{"compound": "TiMoN", "space_group": "I4₁md, tetragonal", "method": "DFT-PBEsol", "cell volume per atom [Å³ per atom]": 11.8}
{"compound": "CuAu-I-type GaSb₀.₅As₀.₅", "system": "ε_biax = +0.5% in the (001) plane", "method": "DFT-PBE", "cell volume per atom [Å³ per atom]": 27.0}
{"compound": "SbGa₂P₂As", "space_group": "Imm2, orthorhombic", "method": "PET-OMAD-S (machine-learned potential)", "remark": "without LO-TO splitting", "ω_max(Γ) [cm⁻¹]": 375}
{"compound": "MoSSe", "system": "sheet, +1.5% biaxial strain in its plane", "method": "GFN1-xTB (tight binding)", "strain-induced change in total energy [meV/atom]": 4.381, "mean in-plane 2D stress (positive = tensile) [N/m]": 1.433}
{"compound": "AuAg₂Sn", "space_group": "P6̄m2, hexagonal", "method": "DFT-r2SCAN", "remark": "doubtful", "density of states within about 0.2 eV of the Fermi energy [states/eV per atom]": 0.315, "mean Fermi velocity ⟨v_F⟩ [10⁵ m/s]": 10.76}
{"compound": "iron disilicide (FeSi₂)", "space_group": "P4/mmm, tetragonal", "system": "uniaxially strained by -0.75% along [100]", "method": "DFT-PBE", "remark": "without LO-TO splitting", "ω_max(Γ) [cm⁻¹]": 541}
{"compound": "Ge₃Si₁₁", "space_group": "R3m, rhombohedral", "system": "uniaxially strained by +1% along [0001]", "method": "DFT-PBEsol", "remark": "doubtful: the gap is so narrow that the bands may be inverted", "hole effective mass m_h* harmonically averaged over directions [m₀]": 0.183}
{"compound": "ordered Hf₀.₅Ti₀.₅N", "space_group": "P6̄m2, hexagonal", "system": "applied [112̄0]–[11̄00] shear of +0.75%", "method": "DFT-r2SCAN", "mean nearest-neighbour (NN) spacing [Å]": 2.178, "distance from titanium to the closest atom in its first coordination shell [Å]": 2.165, "first-shell Ti bond distance (max.) [Å]": 2.179}